DFT results

V5GeSi2 (space group I4/mcm) by PBEsol -> average energy of a set of vacancies 1.90 eV
Ti4C3N (space group R-3m), (01-18) surface by r2SCAN -> adsorption energy E_ads of O at the r2SCAN level 0.016 eV
Br2 Ce1 (space group P6_3/mmc) by HSE06 -> computed smallest direct gap 1.48 eV
Bi2 Mo1 O6 (space group Aea2), chromium-on-bismuth substitution (Cr_Bi) by the study of a defect (r2SCAN, against HSE06's band edges) -> defect formation energy at mid-gap under the most favorable growth conditions 1.17 eV
Nb1 Si1 Ti1 (space group Fmmm) by r2SCAN -> K0 175 GPa
Cs1 H3 Sr1 (space group Pm-3m) by r2SCAN+rVV10 -> crystallographic density Dx 3.30 g/cc, E_compound − E_competing phases 30 meV per atom, crystal binding energy relative to isolated atoms 2.45 eV/atom
LuRhGe2 (space group Immm) by r2SCAN+rVV10 -> K0 132 GPa
La7Mo7O30 (space group R-3) by r2SCAN+rVV10 -> cell volume per atom 12.9 Å³ per atom
ScTiN2 (space group R-3m), dilute Hf solute by r2SCAN -> Hf solution enthalpy -2.93 eV, E_sol(Hf) at the solubility limit 0.52 eV, Hf impurity relaxation volume Ω_rel 5.4 Å^3
Ga1 Ta3 (space group P4_2/n) by r2SCAN -> net spin moment 0.00 Bohr magnetons per atom
thorium nitride chloride (ThNCl) (space group P4/nmm) by r2SCAN+rVV10 -> cell volume per atom 19.2 Å³ per atom
Pb5Sb3O12F (space group P63/m) by r2SCAN -> cell volume per atom 17.4 Å³ per atom
Ir2 Mn1 Si1 (space group I4/mmm) by r2SCAN -> spin polarization P of the electric current (P < 0 for minority spin) 0.00 %, ħω_p (minimum over directions) 2.98 eV, max. eigenvalue of the ωp tensor 4.20 eV, electron mean free path–resistivity product λρ_0 21.1 10⁻¹⁶ Ω m², resistivity–mean free path product along the most favorable axis 15.0 10⁻¹⁶ Ω m², worst-axis ρλ product 26.4 10⁻¹⁶ Ω m²
Rb3Nb(O2)4 (space group I-42m) by r2SCAN -> formation energy from the elements -1.53 eV/atom
Al2 Mg1 Se4 (space group R-3m) by r2SCAN+rVV10 -> shear modulus of elasticity 20 GPa, elastic modulus (E) 51 GPa
delafossite AgScO2 (space group R-3m) by HSE06 with spin-orbit coupling where it matters, over all directions -> conduction-band effective mass 0.63 m₀